1. amorphous InGaZnO$_{4}$ with a low mass density of 5.24 g cm⁻³, H atom (neighbours Zn at 1.68 Å (which has 4 O), Zn at 1.75 Å (3 O); nearest O at 2.50 and 2.62 Å) at interstitial H (charge -1; as H on metal; nearest metals Zn at 1.7 Å, Zn at 1.8 Å, Zn at 2.9 Å, In at 3.0 Å and Ga at 3.6 Å): r²SCAN (remark: such values missed their lab check, which had only other elements; a learned potential made the glass; usually not the lowest form at this charge; includes a lasting rearrangement of the glass) nuclear quadrupole coupling constant C_Q of ²H -0.037 MHz, electric field gradient asymmetry parameter 0.67